crystal	space group	case	method	remark	structural energy difference relative to the Pnnm form [meV per atom]
FeTe2	P63/mmc	-	revPBE	doubtful: it includes the strain energy of another functional's geometry	135.4
fluorite-type SrCl2	-	-	PBEsol+D3(BJ)	doubtful: it includes the strain energy of another functional's geometry	-82.24
MnZnTe2	R3m	-	PBEsol	not the ground state; doubtful: it includes the strain energy of another functional's geometry	-78.27
FeSb2	Pa-3	-	r2SCAN	doubtful: it includes the strain energy of another functional's geometry	120.6
PtGe2	P6/mmm	-	AM05	doubtful: it includes the strain energy of another functional's geometry	580.3
P2TeO8	C2/m	-	PBE+D3(BJ)	doubtful	22.97
CdCl2	Pbcn	-	r2SCAN	-	2.31
orthorhombic InS	-	initialized in the P21/c phase	PBE	doubtful: it includes the strain energy of another functional's geometry	-0.17
MnS2	Fd-3m	-	r2SCAN	doubtful: it includes the strain energy of another functional's geometry	-199.9